Calculated properties

Ga4 S5 Se3 (space group P1, No. 1) (biaxially strained by +2.4% in the (001) plane) was studied in r²SCAN, where its longest distance from Ga to its first shell of neighbours equals 2.485 Å and its strain normal to the (001) plane equals -2.593 %.